1. Ca12PtV7O32 (P1): r2SCAN volume 12.8 Å³/atom
2. cesium aluminum bromide (Pnma): r2SCAN+rVV10 magnetic moment 0.00 μB/atom